Calculations on the initial uptake of MoCl5 after the inhibitor butanal (100 Pa; a full layer wherever it stays) on clean Mo(110) versus NH₂-terminated AlN(0001) with one quarter of the top Al atoms carrying NH₃ instead (precursor gas at 10 Pa) with transition-state theory on optB88-vdW//r2SCAN+rVV10 (no better than guessing on published processes) (remark: r2SCAN+rVV10 missed its lab check on sticking probabilities; first steps on ideal surfaces, not a film's selectivity; the limits are for a further step that takes 1 s or no time; this approach missed its lab check on selectivity; uptake on AlN is rough; uptake on Mo(110) is rough) yield a lower limit of log10 r_uptake(Mo(110)) − log10 r_uptake(AlN) at 250 °C of -0.1, a lower limit of log10 r_uptake(Mo(110)) − log10 r_uptake(AlN) at 400 °C of -3.0, a lower limit of log10 r_uptake(Mo(110)) − log10 r_uptake(AlN) at 550 °C of -4.9, an orders of magnitude by which uptake on Mo(110) is faster than on AlN at 250 °C, upper limit of 2.9, an orders of magnitude by which uptake on Mo(110) is faster than on AlN at 400 °C, upper limit of 1.4 and an orders of magnitude by which uptake on Mo(110) is faster than on AlN at 550 °C, upper limit of 1.2.